CaMg<sub>2</sub>Sb<sub>2</sub>, (0001)-oriented film, ≈8 Å thick, Mg → Zn substitution at the outermost Mg sites | HSE06@PBE | valence band maximum below the vacuum level 5.37 eV
trigonal Al<sub>2</sub>AsSb(11-20) [No. 156], 8.4 Å thick layer | DFT-PBEsol | valence band maximum below the vacuum level 5.20 eV